{"formula": "GdLuScH₃O₃", "sg": "Imm2", "xc": "r2SCAN", "bulk elastic modulus [GPa]": 142}
{"formula": "Ba2Cu2Te", "sg": "R-3m", "xc": "PBEsol", "bulk elastic modulus [GPa]": 37}
{"formula": "V₂O₅·3H₂O", "sg": "P1", "xc": "r2SCAN+rVV10", "bulk elastic modulus [GPa]": 42}
{"formula": "KTi₄SiO₂Te₂", "sg": "P4/mmm", "xc": "r2SCAN", "bulk elastic modulus [GPa]": 71}
{"formula": "As2Te2S", "sg": "R-3m", "xc": "r2SCAN+rVV10", "bulk elastic modulus [GPa]": 37}
{"formula": "TaPd3", "sg": "P63/mmc", "xc": "r2SCAN", "bulk elastic modulus [GPa]": 227}
{"formula": "K₃BaSrBi₃S₈", "sg": "R3̄m", "xc": "r2SCAN+rVV10", "bulk elastic modulus [GPa]": 47}
{"formula": "Zr₃Ni₅Pd₄", "sg": "C2/m", "xc": "r2SCAN", "bulk elastic modulus [GPa]": 186}